Task: estimate the PBE0-D3(BJ)//ωB97X-D3(BJ) result for the gas-phase ion-pair dissociation e⁻ + Ge(O)H2 → Ge(O)H⁺ (rearranged) + H⁻ + e⁻ (remark: not checked against measurements).
Answer: thermochemical threshold energy at 0 K 7.85 eV

Task: estimate the r2SCAN+rVV10 result for Hf(OEt)4 adsorbed on Si(100)-(2×1), with one H on each dimer atom (intact molecule, surface coverage 0.42 nm^-2).
Answer: net Bader charge on the adsorbate -0.02 e and vacuum level shift on adsorption -0.23 eV

Q: What does r2SCAN on r2SCAN+rVV10 geometries give for a Si atom (bonded to 2 H and 2 I) of intact adsorbed SiH2I2 on bare RuAl(110) (coverage 1.00 per nm²) (remark: at best metastable, as a reacted form is lower)?
A: The Bader charge of Si (ground state) is 2.17 e, the Bader charge of Si (with the core hole, counting its charge) is 0.79 e and the adsorbate's gain of Bader electrons with the core hole (which overstates the charge transfer) is 0.95.

Q: What does r2SCAN give for a free-standing 0.34 nm thick (110) film of PtAl in P213 (6 atomic layers, both faces Al-terminated and cut 0.65 Å above the next Al/Pt layer) (remark: this method missed its lab check on elements' work functions)?
A: The work function is 4.52 eV.

Q: What does RPBE give for a substitutional Sn dopant in hcp Co in P6_3/mmc, no. 194 (remark: this method missed its lab check)?
A: The change in formation energy at a hydrostatic volume change of -1.5% is 165 meV, the change in formation energy at a hydrostatic volume change of +1.5% is -161 meV, the change in formation energy at -2% biaxial strain in the (001) plane is 300 meV, the change in formation energy at +2% biaxial strain in the (001) plane is -301 meV, the change in formation energy at -1% strain under uniaxial stress along [100] is 41 meV and the change in formation energy at +1% strain under uniaxial stress along [100] is -43 meV.

Task: estimate the r2SCAN result for vacancy-mediated migration of Ag in hexagonal Re in P6_3/mmc, no. 194 (replacing rhenium, with a rhenium-site vacancy as its partner) (remark: not checked against measurements).
Answer: migration barrier (within the (001) plane) 1.81 eV, upper bound on the migration barrier (in all three dimensions) 2.05 eV, top of the highest hop in which the guest moves (above the lowest guest-vacancy pair) 1.48 eV and solute-vacancy binding energy (positive if they attract) 0.23 eV

Task: estimate the r2SCAN ΔSCF on r2SCAN+rVV10 geometries result for a Si atom (in C2H7OSi; bonded to O and 2 C, and to O of the surface) of the adsorbed product of the step O-SiMe2(NMe2)* + H2O → O-SiMe2(OH)* + HNMe2 (earlier: SiMe2(NMe2)2 binds at O-H and loses NMe2 as HNMe2) on (101) surface of α-cristobalite SiO2 with a single-silanol density of 4.9 nm⁻² (at a coverage of 0.61/nm²) (remark: its lab check passed, but had no case like this; the product may have lower forms).
Answer: core-level Si 2p3/2 binding energy (from the vacuum level of the adsorbate-free surface, calibrated to one measured line) 107.24 eV, core-level Si 2p3/2 binding-energy shift (relative to the substrate's own line) -1.40 eV, initial-state part of the Si 2p3/2 shift (relative to the substrate's own line) -1.36 eV and final-state (screening) part of the Si 2p3/2 shift (relative to the substrate's own line) -0.04 eV

Q: What does r2SCAN with semicore states give for a Ga atom (bonded to 4 O at 1.81 to 1.89 Å) in amorphous In-Ga-Zn oxide (In:Ga:Zn = 1:1:2) (defect-free, quenched sample 5) (remark: such values missed their lab check; a learned potential made the glass)?
A: The quadrupole coupling C_Q of ⁷¹Ga is -12.9 MHz.

Task: estimate the ωB97M-V//ωB97X-D3(BJ) result for the gas-phase dissociation Sc(OMe)2⁺ → Sc(OMe)⁺ + OCH3 (remark: not checked against measurements; unsure, as CCSD(T) disagrees).
Answer: dissociation energy at 0 K 4.93 eV

Q: What does CCSD(T)//ωB97X-D3(BJ) give for SnF4 → SnF3 + F (gas phase) (remark: not checked against measurements)?
A: The bond dissociation energy at 0 K is 4.68 eV.

Q: What does HSE06 + transition-state theory with r2SCAN prefactors give for V_O in a-In-Ga-Zn-O (In:Ga:Zn = 1:3:6) (average of all samples) (remark: a learned potential made the glass; not checked against measurements)?
A: The log10 of the defect's diffusivity in cm²/s (at 100 °C, Fermi level at the conduction band minimum, with trapping at charge 0) is -23.6, the log10 of the defect's diffusivity in cm²/s (at 200 °C, Fermi level at the conduction band minimum, with trapping at charge 0) is -18.8, the log10 of the defect's diffusivity in cm²/s (at 300 °C, Fermi level at the conduction band minimum, with trapping at charge 0) is -15.7 and the log10 of the defect's diffusivity in cm²/s (at 400 °C, Fermi level at the conduction band minimum, with trapping at charge 0) is -13.5.

Task: estimate the RPBE result for Cu segregant at the Ti-terminated Ir(111)/TiN(111) coincidence interface (1 solute per 1.02 nm², 16:13 surface unit cell match, twist angle 13.9°, TiN strain 0.8% and 0.8%) (remark: the same calculation in r2SCAN missed its lab check; an idealized interface, with no sites tried inside the TiN; the conductor would break within itself first).
Answer: Rice-Wang change in the work of separation per solute atom (negative if embrittling) (solute on the Ir fracture surface) -0.23 eV

Task: estimate the ωB97M-V//ωB97X-D3(BJ) result for the gas-phase dissociative ionization e⁻ + Sn(tBu)(NMe2)2 → Sn(NMe2)2⁺ + tBu + 2 e⁻ (remark: not checked against measurements).
Answer: thermochemical threshold energy at 0 K 7.70 eV

Q: What does r2SCAN+rVV10 give for HCl on fluorinated α-Al2O3(0001) (5.1 terminal and 5.1 bridging F per nm²) (intact molecule, surface coverage 0.73 nm^-2)?
A: The shortest bond from adsorbate Cl to surface Al is 2.49 Å, the shortest hydrogen bond (Cl-H···F, from the adsorbate's H to the acceptor) is 1.59 Å and the largest change in Cl-H bond length on adsorption is 0.043 Å.

Q: What does r2SCAN+rVV10 give for a P interstitial defect in 3R-MoS2 in R3m, no. 160 (remark: this charge state isn't settled)?
A: The Bader charge of the P atom (defect charge +3) is 0.86 e, the Bader charge of the P atom (defect charge 0) is 0.30 e and the Bader charge of the P atom (defect charge -1) is 0.39 e.

Q: What does r2SCAN ΔSCF on r2SCAN+rVV10 geometries give for an N atom (bonded to H and 2 C; donating an H bond to O) of intact adsorbed pyrrole on surface-hydroxylated m-HfO2(-111) (2.3 OH_t and 2.3 OH_br per nm²) (at a coverage of 0.76/nm²) (remark: its lab check passed, but had no case like this)?
A: The core-level N 1s binding energy (from the vacuum level of the adsorbate-free surface, calibrated to one measured line) is 405.13 eV.